DFT results

Task: estimate the r2SCAN+rVV10 with HSE06 band edges result for hexagonal Yb3Si5(10-10) on a tetragonal La2O2Te(101) substrate (remark: this method failed a lab check: a barrier's change between two metals on one substrate).
Answer: electron injection barrier 1.62 eV and hole injection barrier 0.996 eV

Task: estimate the HSE06 + spin-orbit coupling result for the junction between GaAsP (P content 75%) and InAlP (In content 6.25%) (substrate: AlP0.75Sb0.25(001)).
Answer: barrier height for electrons going from GaAs0.25P0.75 to In0.0625Al0.9375P -0.408 eV, barrier height for holes going from GaAs0.25P0.75 to In0.0625Al0.9375P 0.668 eV, calculated energy gap of GaAs0.25P0.75 1.68 eV and calculated energy gap of In0.0625Al0.9375P 1.94 eV

Task: estimate the r²SCAN result for a Nb contact on AlP(001).
Answer: interface energy E_int -0.282 J m-2

Q: What does r2SCAN+rVV10 give for tetragonal MnIr(112) grown on perovskite GdGaO3(100)?
A: The minimum interfacial distance is 1.84 Å and the dipole-induced potential shift at the interface is -0.344 eV.

Task: estimate the r2SCAN+rVV10 result for tetragonal Si3Ge(112) [diamond structure (110)] grown on cubic Y2O3(110).
Answer: work of interfacial separation 1.93 J m-2, minimum interfacial distance 1.68 Å and dipole-induced potential shift at the interface 2.71 eV

Task: estimate the HSE06 + spin-orbit coupling result for the junction between CdSe and ZnCdSe (Zn content 18.75%) (substrate: Zn0.125Cd0.875Se(001)).
Answer: barrier height for electrons going from CdSe to Zn0.1875Cd0.8125Se 0.0798 eV, barrier height for holes going from CdSe to Zn0.1875Cd0.8125Se 0.0240 eV, calculated energy gap of CdSe 1.37 eV and calculated energy gap of Zn0.1875Cd0.8125Se 1.48 eV

Q: What does r2SCAN+rVV10 give for rhombohedral Ba2BiSbO6(11-20) grown on hexagonal WSe2(0001)?
A: The work of interfacial separation is 0.345 J m-2, the minimum interfacial distance is 2.92 Å and the dipole-induced potential shift at the interface is -0.0598 eV.

Q: What does r2SCAN+rVV10 give for orthorhombic IrGe(001) grown on CsCl-type HoHg(100)?
A: The work of interfacial separation is 3.97 J m-2, the minimum interfacial distance is 2.78 Å and the Φ(IrGe) − Φ(HoHg) is 1.34 eV.

Task: estimate the r2SCAN+rVV10 with HSE06 band edges result for tetragonal AgAlS2(101)/tetragonal AgGaS2(101).
Answer: barrier height for holes going from AgAlS2 to AgGaS2 -0.314 eV and barrier height for electrons going from AgGaS2 to AgAlS2 0.607 eV

Q: What does r2SCAN+rVV10 give for hexagonal TaS2(0001) grown on hexagonal Mg(0001)?
A: The work of interfacial separation is 1.53 J m-2, the minimum interfacial distance is 2.44 Å and the Φ(TaS2) − Φ(Mg) is 2.24 eV.

Q: What does r2SCAN+rVV10 with HSE06 band edges give for CdCl2 on SnS2 (remark: this method failed a lab check: barrier for holes)?
A: The barrier height for holes going from SnS2 to CdCl2 is 1.54 eV.

Q: What does r2SCAN+rVV10 with HSE06 band edges give for wurtz-stannite Cu2ZnSiS4(110)/anti-Ruddlesden-Popper Ca4P2O(001), fit 2?
A: The barrier height for holes going from Cu2ZnSiS4 to Ca4P2O is -0.803 eV and the barrier height for electrons going from Ca4P2O to Cu2ZnSiS4 is -0.139 eV.

Q: What does r2SCAN+rVV10 give for tetragonal WB(001) grown on orthorhombic Cu3Sn(001)?
A: The work of interfacial separation is 2.57 J m-2, the minimum interfacial distance is 2.12 Å and the Φ(WB) − Φ(Cu3Sn) is 0.0889 eV.

Task: estimate the a dielectric-dependent hybrid + spin-orbit coupling result for SrSnO3/KTaO3 on LaAl0.25Sc0.75O3(001).
Answer: barrier height for holes going from SrSnO3 to KTaO3 -0.436 eV, calculated energy gap of SrSnO3 4.54 eV and calculated energy gap of KTaO3 3.78 eV

Task: estimate the r2SCAN+rVV10 result for Fm-3m MgO(100) on I41/amd Mg2NF(001).
Answer: work of interfacial separation 1.93 J m-2, minimum interfacial distance 2.05 Å and dipole-induced potential shift at the interface -0.117 eV

Q: What does r2SCAN+rVV10 give for Ca2AsI (space group R-3m)?
A: The B0 is 36 GPa.